* [TiCl$_{4}$(H$_{2}$O)$_{2}$]⁻ anion in water, octahedral coordination, spin doublet: B3LYP-D4/C-PCM with 12 explicit outer waters average Ti–Cl bond length 2.452 angstrom, average Ti–O distance to the coordinated water molecules 2.090 angstrom, number of hydrogen bonds accepted from the solute by outer-shell water molecules 4, count of accepted hydrogen bonds from outer-sphere water 6